Computed values

Formula & Case & Method & Remark & ΔrE for separately adsorbed species [eV] \\
\hline
reaction Al(dmap)I* → AlI* + dmap* on Al/Cu-terminated θ-CuAl2(101) & dmap: 1-dimethylamino-2-propoxide & optB88-vdW//rev-vdW-DF2 & this method puts whole depositions too far uphill & 0.59 \\